DFT results

| compound | space group | system | theory | result |
|---|---|---|---|---|
| SrCa<sub>2</sub>Ti<sub>2</sub>O<sub>7</sub> | No. 139 | (001) surface | r2SCAN | surface energy γ 1.1 J/m^2 |
| BeSnAsP | No. 9 | P-site Si (Si<sub>P</sub>) | the study of a defect (r²SCAN, against HSE06's band edges) | E<sub>f</sub>(defect) at E<sub>F</sub> = (E<sub>V</sub> + E<sub>C</sub>)/2 for the most favorable chemical potentials 1.69 eV |
| Bi<sub>2</sub>Sn<sub>3</sub>Se<sub>6</sub> | No. 166 | neutral Se vacancy (V<sub>Se</sub>), Se-rich chemical potentials | r²SCAN+rVV10 | ΔE<sub>f</sub> 1.9 eV |
| hexagonal Pd<sub>2</sub>Ge | No. 189 | - | r2SCAN | V/N 15 Å3/atom |